Calculated properties

Task: estimate the r2SCAN+rVV10 result for monoclinic C₅H₉NO₂PbS (space group No. 4).
Answer: highest phonon frequency 3357 cm-1, highest longitudinal phonon frequency at gamma 3357 cm-1, mean phonon frequency 1119 cm-1, Debye temperature of the mean phonon frequency 2147 K, widest phonon gap 1322 cm-1 and zero point energy 208.1 meV/atom

Q: What does DFT-r2SCAN give for monoclinic EuCdB₅O₁₀ (space group No. 14)?
A: The highest phonon frequency is 1437 cm-1, the mean phonon frequency is 602 cm-1, the Debye temperature of the mean phonon frequency is 1156 K, the widest phonon gap is 126 cm-1, the zero point energy is 112.0 meV/atom and the isochoric specific heat at 298 K is 0.492 J/(g K).

Q: What does r2SCAN+U give for triclinic InCr(BF₄)F₂ (space group No. 1)?
A: The highest phonon frequency is 1182 cm-1, the highest longitudinal phonon frequency at gamma is 1182 cm-1, the mean phonon frequency is 340 cm-1, the Debye temperature of the mean phonon frequency is 652 K, the widest phonon gap is 195 cm-1 and the zero point energy is 63.2 meV/atom.

Task: estimate the r2SCAN+rVV10 result for hexagonal InMo₃Te₃ (space group No. 176) (remark: may be too low, without LO-TO splitting).
Answer: highest phonon frequency 287 cm-1

Task: estimate the DFT-r2SCAN result for SrRuSbO6 (space group P312).
Answer: highest phonon frequency 687 cm-1, highest longitudinal phonon frequency at gamma 678 cm-1, mean phonon frequency 369 cm-1, Debye temperature of the mean phonon frequency 708 K, widest phonon gap 97 cm-1 and zero point energy 68.6 meV/atom

Q: What does r2SCAN+U+rVV10 give for monoclinic vanadium tetrafluoride (space group No. 14)?
A: The highest phonon frequency is 869 cm-1, the highest longitudinal phonon frequency at gamma is 866 cm-1, the mean phonon frequency is 328 cm-1, the Debye temperature of the mean phonon frequency is 629 K, the widest phonon gap is 49 cm-1 and the zero point energy is 61.0 meV/atom.

Q: What does DFT-r2SCAN give for half-Heusler TiNiSb?
A: The highest phonon frequency is 253 cm-1, the mean phonon frequency is 169 cm-1, the Debye temperature of the mean phonon frequency is 324 K, the widest phonon gap is 0 cm-1, the zero point energy is 31.4 meV/atom and the isochoric specific heat at 298 K is 0.308 J/(g K).

Task: estimate the r2SCAN+U+rVV10 result for hexagonal cesium nickel trichloride (space group No. 194).
Answer: highest phonon frequency 284 cm-1, mean phonon frequency 149 cm-1, Debye temperature of the mean phonon frequency 286 K, widest phonon gap 0 cm-1, zero point energy 27.7 meV/atom and isochoric specific heat at 298 K 0.397 J/(g K)

Q: What does DFT-r2SCAN give for orthorhombic Sr₂Rh₅B₄ (space group No. 69)?
A: The highest phonon frequency is 668 cm-1, the mean phonon frequency is 273 cm-1, the Debye temperature of the mean phonon frequency is 524 K, the widest phonon gap is 77 cm-1, the zero point energy is 50.8 meV/atom and the isochoric specific heat at 298 K is 0.315 J/(g K).

Task: estimate the DFT-r2SCAN result for monoclinic Sr₂NdSbO₆ (space group No. 14).
Answer: highest phonon frequency 718 cm-1, mean phonon frequency 301 cm-1, Debye temperature of the mean phonon frequency 577 K, widest phonon gap 58 cm-1, zero point energy 55.9 meV/atom and isochoric specific heat at 298 K 0.379 J/(g K)

Q: What does DFT-r2SCAN give for orthorhombic Ca₂BN₂F (space group No. 62)?
A: The highest phonon frequency is 1827 cm-1, the mean phonon frequency is 418 cm-1, the Debye temperature of the mean phonon frequency is 801 K, the widest phonon gap is 648 cm-1, the zero point energy is 77.7 meV/atom and the isochoric specific heat at 298 K is 0.814 J/(g K).

Q: What does DFT-r2SCAN give for CrB-type HfAl?
A: The highest phonon frequency is 407 cm-1, the mean phonon frequency is 201 cm-1, the Debye temperature of the mean phonon frequency is 385 K, the widest phonon gap is 77 cm-1, the zero point energy is 37.3 meV/atom and the isochoric specific heat at 298 K is 0.221 J/(g K).